## hexagonal Nb₃VB₈(101̄3) surface (P6/mmm)
r2SCAN meta-GGA results
surface energy: 2.3 J/m²

## Ba2CdTe4 (Pc), (011) surface
r²SCAN+rVV10 results
surface energy: 0.5 J/m²

## hexagonal Ta₅Nb₂(101̄2) surface (P6/mmm)
r2SCAN meta-GGA results
surface energy: 2.4 J/m²

## orthorhombic KSrBi(201) surface (Pnma)
r²SCAN+rVV10 results
surface energy: 0.5 J/m²

## cubic VW(111) surface (Pm3̄m)
r2SCAN meta-GGA results
surface energy: 3.5 J/m²

## NF3 (R3m), (01-12) surface
r²SCAN+rVV10 results
surface energy: 0.1 J/m²

## Mn3Co4Ge (I4/mmm), (116) surface
r2SCAN meta-GGA results
surface energy: 2.2 J/m²

## tetragonal Li₂MgGa(201) surface (P4/nmm)
r2SCAN meta-GGA results
surface energy: 0.8 J/m²

## tetragonal KCu₄Te₂S(103) surface (P4/mmm)
GGA-PBEsol results
remark: perhaps lowered by a distortion
surface energy: 0.2 J/m²

## Ta3Ge (P42/n), (210) surface
GGA-PBEsol results
surface energy: 2.6 J/m²

## tetragonal Li₂Pd₅In₂(110) surface (P4/mmm)
r2SCAN meta-GGA results
surface energy: 1.1 J/m²

## BeSiSb2 (I-42d), (101) surface
r²SCAN+rVV10 results
surface energy: 0.9 J/m²